Computed values

crystal & space group & case & functional & remark & result \\
\hline
Cd3ZnF8 & - & sheet & LDA & doubtful & hole effective mass (harmonic mean over directions) 5.209 m0 \\
AgAuCo$_2$In$_8$ & P422 & - & PBEsol & - & average volume per atom 19.6 A^3/atom \\